Simulation summary

| compound | system | theory | remark | result |
|---|---|---|---|---|
| H3PO4-facilitated splitting of the Si–N linkage of Si(NH2)3-NHSiH3 (a molecular model of silicon nitride) by water in aqueous media | microsolvated by 3 extra waters, 1 mol/L etchant, associative route | PBE0-D3(BJ)/SMD//B3LYP-D4 | this method missed its lab check; in ωB97M-V/SMD it lies below a neighboring minimum, so is no barrier from that side | Gibbs energy of the third transition state relative to the separated reactants (H transfer, 25 °C) -53.9 kJ/mol |
| aqueous cleavage of the Si-O bond of Si(OSi(OH)3)F2-OSi(OH)3 (a cluster model of SiO2) by water (helped by H3PO4) | microsolvated by 3 extra waters, 1 mol/L etchant, associative route | ωB97M-V/SMD//B3LYP-D4 | this method missed its lab check; in ωB97M-V/SMD it lies below a neighboring minimum, so is no barrier from that side | Gibbs energy of the third transition state relative to the separated reactants (H transfer, 25 °C) 36.6 kJ/mol |
| aqueous-phase rupture of the Si–O linkage by H2O, facilitated by H3PO4, in aluminum silicate modeled as the cluster SiF3-OAl(OH)2(H2O) | microsolvated by 3 extra waters, 1 mol/L etchant, associative route | LC-ωPBE-D3(BJ)/SMD//B3LYP-D4 | this method missed its lab check; in ωB97M-V/SMD it lies below a neighboring minimum, so is no barrier from that side; includes the metal's uptake of water; the metal may hold too few waters; forms with a further bridge, which can be much lower, were left out | Gibbs energy of the third transition state relative to the separated reactants (H transfer, 25 °C) -35.6 kJ/mol |
| the aqueous cleavage of the Hf-O bond of Hf(OH)3-OHf(OH)3 (a cluster model of HfO2) by HO2⁻ (keeping its O-O bond) | 3 further explicit waters, etchant at 1 mol/L, a path on which the metal first binds the new group | ωB97M-V/SMD//B3LYP-D4 | this method missed its lab check; in ωB97M-V/SMD it lies below a neighboring minimum, so is no barrier from that side; includes the metal's uptake of water; the metal may hold too few waters; forms with a further bridge, which can be much lower, were left out | Gibbs energy of the third transition state relative to the separated reactants (H transfer, 25 °C) -157.9 kJ/mol |
| aqueous-phase oxidation of GeH2F-SiH3 (a cluster representing SiGe) at the Ge-Si bond by the HO2⁻ ion | extra explicit H2O: 3, etchant: 1 mol/L, reaction type: multistep oxidation | DLPNO-CCSD(T)/CBS//B3LYP-D4 plus ωB97M-V/SMD solvation | this method missed its lab check; no saddle was found, so a constrained structure stands in for it | Gibbs energy of the third transition state relative to the separated reactants (Ge-Si breaks, 25 °C) -2.7 kJ/mol |
| the aqueous cleavage of the B-O bond of B(OH)F-OSi(OH)3 (a cluster model of borosilicate glass) by F⁻ with NH4⁺ | 3 further explicit waters, etchant at 1 mol/L, its parts already together, associative path | r²SCAN-D4/SMD//B3LYP-D4 | this method missed its lab check; no saddle was found, so a constrained structure stands in for it | Gibbs energy of the third transition state relative to the separated reactants (B-O breaks, 25 °C) 39.3 kJ/mol |
| Si-O bond breaking by H2O in the water-solvated SiF3-OSi(OH)3 cluster model of SiO2 | 1 additional explicit water molecule(s), neat water, associative pathway | LC-ωPBE-D3(BJ)/SMD//B3LYP-D4 | this method missed its lab check; the vibrations don't confirm a saddle | Gibbs energy of the third transition state relative to the separated reactants (H transfer, 25 °C) 48.9 kJ/mol |
| OH⁻ attack on Si(OSiH3)3–H (molecular model of native silicon oxide) in water with rupture of the Si–H bond | microsolvated by 3 extra waters, 1 mol/L etchant, associative route | DLPNO-CCSD(T)/CBS//B3LYP-D4 plus ωB97M-V/SMD solvation | this method missed its lab check; in ωB97M-V/SMD it lies below a neighboring minimum, so is no barrier from that side | Gibbs energy of the third transition state relative to the separated reactants (H transfer, 25 °C) 23.9 kJ/mol |